DFT (r2SCAN) run on amorphous multicomponent oxide with In, Ga and Zn cations in a mole ratio of 4:1:1, Ga atom (bonded to 5 O at 1.90 to 2.00 Å), quenched structure 3, no defects (remark: such values missed their lab check; a learned potential made the glass) finished: ⁷¹Ga quadrupolar coupling constant C_Q = 11.2 MHz, η (EFG) = 0.68
rev-vdW-DF2//r2SCAN+rVV10 run on α-cristobalite SiO2(101) slab with a surface concentration of 4.9 F atoms per nm², etch step (*O)SiF3 + *Si-F → *O-*Si + SiF4(g) (SiF4 leaving, with a neighbour's F; once the site has reacted with 2 HF), 1.63 nm² surface cell (remark: not checked against measurements) finished: ΔE_rxn before desorption of the products = 2.54 eV
r2SCAN+rVV10 run on polar Pca2₁ phase of Hf0.5Zr0.5O2 with 6.25 cat.% Sc and compensating vacancies on 1.56% of O sites, (111) film, equibiaxial strain +2%, one SQS realization, cell contents Hf15Zr15Sc2O63 finished: effective coordination of O atoms = 3.4, average length of bonds to O = 2.144 Å
scalar-relativistic r2SCAN run on two-atom system of uncharged Mn and Ag in free space, lowest electronic state found, unrestricted calculation finished: spin-squared expectation value ⟨S²⟩ at 2 Å = 12.03, spin-squared expectation value ⟨S²⟩ at 2.2 Å = 12.03, spin-squared expectation value ⟨S²⟩ at 2.4 Å = 12.02
RPBE run on the Σ49 (9-14)[11-2] symmetric tilt grain boundary in fcc Rh (remark: not checked against measurements) finished: work of separation (W_sep) = 3.10 J/m²
DFT (r2SCAN) run on tetragonal RhLaGe3 (space group I4mm, tetragonal), structure optimized with r2SCAN finished: resistivity–mean free path product for transport along a, constant-λ approximation = 20.6 ×10⁻¹⁶ Ω m², product of bulk resistivity and electron mean free path for current along c, with constant mean free path = 17.7 ×10⁻¹⁶ Ω m², resistivity times electron mean free path (same λ for all states, from the directional mean of the conductivity) = 19.5 ×10⁻¹⁶ Ω m²
DFT (r2SCAN) run on indium gallium oxide (amorphous, 2 In per 1 Ga), O atom (bonded to 3 In and 1 Ga; 3.97 Å from the defect) at interstitial H (charge -1; as a hydroxyl; nearest metals In at 2.4 Å, In at 2.5 Å, In at 2.6 Å, Ga at 2.8 Å and In at 3.1 Å) (remark: such values missed their lab check; a learned potential made the glass; the structure isn't a minimum in HSE06; it may ionize in a larger cell; metals trap two of the electrons, and in HSE06 such forms are almost never as stable as charge +1) finished: C_Q(¹⁷O) = -2.03 MHz, η (EFG) = 0.68
ωB97M-V//PBE0-D3(BJ) run on gas-phase reaction Ru(C5Me5)2 → Ru(C5Me5) + C5Me5 (remark: not checked against measurements) finished: reaction enthalpy for bond cleavage at 298 K = 594.0 kJ/mol, ΔG (298 K, 1 bar) = 510 kJ/mol, ΔG (500 K, 1 bar) = 453 kJ/mol, ΔG (700 K, 1 bar) = 398 kJ/mol
LAK ΔSCF on r2SCAN geometries run on amorphous InGaZnO4 of low density (5.24 g/cm³), Zn atom (neighbours O at 1.97, 1.97 and 2.02 Å; H at 1.64 Å; nearest metal Zn at 3.10 Å; 1.64 Å from the defect) at interstitial H (charge -1; as H on metal; nearest metals Zn at 1.6 Å, In at 2.0 Å, Ga at 2.9 Å, Ga at 3.1 Å and In at 3.3 Å) (remark: not checked against measurements; a learned potential made the glass; usually not the lowest form at this charge; without the cell's charged background, about 0.2 eV higher per unit of positive charge) finished: EB(Zn 2p) − ⟨EB(Zn 2p, defect-free film)⟩ = -0.28 eV
r2SCAN-D4//PBE0-D3(BJ) run on gas-phase reaction Si(nPr)(OMe)3 + HF → SiF(OMe)3 + C3H8 finished: 298 K reaction enthalpy = -156.7 kJ/mol
PBEsol + non-self-consistent spin-orbit coupling on rescaled r2SCAN geometries run on MoP (space group P-6m2), free-standing 0.8 nm thick (0001) film, 5 atomic layers, both faces Mo-terminated, with 5.5 H atoms/nm² adsorbed in an ordered layer on the top face (remark: functionals differ widely on its moments) finished: DOS at EF per conductor atom = 1.37 states/(eV atom)
harmonic transition-state theory on r2SCAN+rVV10//rev-vdW-DF2 run on loss of one Br atom from adsorbed Al(CH3)2Br to the Mo(321) surface, leaving Al(CH3)2* and Br* (remark: the same calculation in rev-vdW-DF2 missed its lab check on barriers; the barrier may be too low, as DFT didn't follow the whole path) finished: log10 of the rate constant of the forward reaction in s⁻¹ at 200 °C = 10.7, log10 of the rate constant of the forward reaction in s⁻¹ at 300 °C = 11.0, log10 of the rate constant of the forward reaction in s⁻¹ at 400 °C = 11.3, log10 kb (s⁻¹ per site, unit coverages) at 300 °C = 3.9, log10 of the reactive sticking probability at 300 °C = 0.0
r2SCAN on HSE06 geometries run on silicon (Si), Au_Si–H_i center, charge 0, spin 1, about Cs symmetry, nucleus: Si with 3 Si at 2.33 to 2.35 Å and 1 Au at 2.48 Å, 2.48 Å from the atom with the most spin, mean of 2 alike (remark: the ground state is unsure; the isotropic part lacks core polarization) finished: Si-29 contact hyperfine constant = -63.3 MHz, ²⁹Si anisotropic HFCC A_aniso (A∥ = A_iso + 2A_aniso) = -16.0 MHz
HSE06 on r2SCAN geometries run on amorphous multicomponent oxide with In, Ga and Zn cations in a mole ratio of 2:2:1, In atom (with a share of the trapped electrons; neighbours O at 2.14, 2.19, 2.25 and 2.64 Å; nearest metal Zn at 2.62 Å; 3.21 Å from the defect) at interstitial H (charge -1; as a hydroxyl; nearest metals In at 2.6 Å, In at 2.8 Å, In at 2.9 Å, Ga at 3.0 Å and In at 3.1 Å) (remark: such values missed their lab check, which had only other elements; a learned potential made the glass; the structure isn't a minimum in HSE06; metals trap two of the electrons, and in HSE06 such forms are almost never as stable as charge +1; includes a lasting rearrangement of the glass) finished: ¹¹⁵In quadrupolar coupling constant C_Q = -373 MHz, η (EFG) = 0.54
DFT (r2SCAN) run on amorphous multicomponent oxide with In, Ga and Zn cations in a mole ratio of 3:1:2, O atom (bonded to 2 In, 1 Ga and 1 Zn; to 1 In, 1 Ga and 1 Zn without the defect; 2.90 Å from the defect) at interstitial H (charge +1; as a hydroxyl; nearest metals In at 2.5 Å, Zn at 2.5 Å, Zn at 2.5 Å, Ga at 2.7 Å and Ga at 3.0 Å) (remark: such values missed their lab check; a learned potential made the glass) finished: C_Q(¹⁷O) = 2.81 MHz, η (EFG) = 0.49
rev-vdW-DF2 run on the reaction CH3N(C)CH2CH(CH3)O* → CH3N(C)CH2CH(CH2)O* + H* on Ni(111) finished: length of the breaking C-H bond in the transition state = 1.60 Å, imaginary frequency of the transition state (magnitude, rigid slab) = 758 cm^-1, net atomic Bader charges summed over the adsorbate in the transition state = -0.89 e, zero-point vibrational energy correction to the forward reaction barrier = -0.18 eV
LAK + Landauer transport run on the hcp Ru(0001) / B20 RhSi(001) junction, listed from the bottom up, matched at 14:4 surface cells, strained by up to 0.5%, each crystal's close-packed rows turned from the last one's by 9° (remark: the same calculation in r2SCAN missed its lab check on sharp joins of pure metals; an idealized interface; may not be converged; sensitive to the cell, as the crystal has few channels) finished: RA = 24.3 fΩ m², average electron reflection coefficient, incident from the bottom Ru = 98.0 %, ⟨R⟩ from the top RhSi side = 64.8 %, Landauer G/A = 0.03344 ×10¹⁵ S/m²
hybrid DFT (HSE06) run on layer-ordered wurtzite AlN with Y on 16.7% of cation sites, all in every second (0001) cation layer, relaxed lattice, Al40Y8N48 simulation cell, single ferroelectric domain (remark: the same calculation in r2SCAN+rVV10 missed its lab check) finished: d33 = 8.2 pm/V, d31 = -3.5 pm/V, d15 = -4.4 pm/V, film piezoelectric modulus d33,f under substrate clamping, along c = 5.46 pm/V
r2SCAN+rVV10 run on OH-terminated amorphous HfO2 (6.7 OH nm⁻²), tetrakis(dimethylamido)titanium adsorbed, 1.19 nm² supercell (remark: includes a rearrangement of the surface; one patch of a glass that a learned potential made) finished: adsorption-induced dipole moment per cell, positive if its positive end points away from the surface = 0.27 e Å, zero-point vibrational energy correction to E_ads = 0.14 eV, adsorption entropy ΔS_ads at 250 °C and 1 bar, harmonic approximation = -278 J/(mol K)
HSE06 on r2SCAN geometries run on amorphous multicomponent oxide with In, Ga and Zn cations in a mole ratio of 1:1:2, O atom (bonded to 2 In and 2 Zn; 2.89 Å from the defect) at interstitial H (charge -1; as a hydroxyl; nearest metals Zn at 2.3 Å, Zn at 2.5 Å, Zn at 2.6 Å, In at 2.9 Å and Zn at 2.9 Å) (remark: such values missed their lab check; a learned potential made the glass; it may ionize in a larger cell; metals trap two of the electrons, and in HSE06 such forms are almost never as stable as charge +1; includes a lasting rearrangement of the glass) finished: C_Q(¹⁷O) = -2.11 MHz
ωB97M-V/SMD//B3LYP-D4 with no outer waters run on aqueous-phase [MnF(H2O)5]+, sextet state, octahedral geometry finished: manganese–fluorine Wiberg bond order (WBO) = 0.27, Mn–Ow Wiberg bond index (min) = 0.13, greatest Mn–Ow Wiberg index among the water ligands = 0.14
r2SCAN+rVV10 run on anatase cell of 8 TiO2 units in which scandium replaces 2 of the titanium atoms and 1 oxygen atom is missing, most stable configuration found, fully relaxed cell, P1 symmetry (remark: not checked against measurements; the anatase cell is probably only metastable; the anatase cell is partly reconstructed) finished: proportion of the valence band edge derived from oxygen states = 0.94, relative contribution of Ti orbitals to the CB edge = 0.95, relative contribution of O orbitals to the CB edge = 0.05
harmonic transition-state theory on optB88-vdW//rev-vdW-DF2 run on the reaction CH2CH(CH2)O* + O* → CH2CH(CH)O* + OH* on Ir(211) (remark: the same calculation in rev-vdW-DF2 missed its lab check on barriers) finished: log10(kf/s⁻¹) at 200 °C, per site at unit coverages = -3.6, log10(kf/s⁻¹) at 300 °C, per site at unit coverages = -0.7, log10(kf/s⁻¹) at 400 °C, per site at unit coverages = 1.3, log10 kb (s⁻¹ per site, unit coverages) at 300 °C = -0.3
r2SCAN + SOC run on B2 IrSc (space group Pm-3m, cubic), structure optimized with r2SCAN finished: mean Fermi velocity vF = 6.31 ×10⁵ m/s